Simulation summary

DFT-PBEsol predicts that ordered Ba0.75Sr0.25SnO3 (space group Pmm2, no. 25) has a ΔH_mix relative to SrSnO3 (Imma) and BaSnO3 (Imma) of 8.409 meV per atom.

DFT-PBE predicts that the point defect C_i[0] in S2SnTa (space group P6_3/mmc, no. 194) (32-atom supercell, elemental reference states) has a defect formation energy of 3.0 eV.